DFT results

According to DFT-r2SCAN, Sc substituting for Ba in BaY2O4 (Cmcm) (1 in 4) has a ΔE_sub of 1.14 eV.
According to SevenNet-l3i5 (machine-learned potential), Lu_Ca in calcium hexafluoroplatinate (R-3) (substituted fraction x = 1/4) has a ΔE_sub of -2.38 eV.
At the SOGGA11 level, In_Ga (site 2 of 2) in CaGa4O7 (C2/c) (substituted fraction x = 1/8) (remark: doubtful: it includes the strain energy of another functional's geometry) shows a ΔE_sub of 1.33 eV.
At the optB86b-vdW level, Ir substituting for Ni in Ni3Si (Pm-3m) (1 in 24) (remark: doubtful: it includes the strain energy of another functional's geometry) shows a ΔE_sub of 0.47 eV.
At the DFT-r2SCAN level, Nb_Ti (next to 6 Ge, 4 Si, 2 Ti and 2 W) in Ti3WGe4Si4 (P2) (substituted fraction x = 1/6) shows a ΔE_sub of 0.38 eV.
At the DFT (LDA) level, As substituting for Ge in FeAlGe (I4mm) (1 in 9) (remark: doubtful: it includes the strain energy of another functional's geometry) shows a ΔE_sub of 0.52 eV.
According to SevenNet-0 (machine-learned potential), Ru_Ti in half-Heusler TiPtGe (F-43m) (substituted fraction x = 1/8) has a ΔE_sub of 3.07 eV.
According to DFT-PBEsol, In_Ir in L12 NbIr3 (substituted fraction x = 1/24) has a ΔE_sub of 1.61 eV.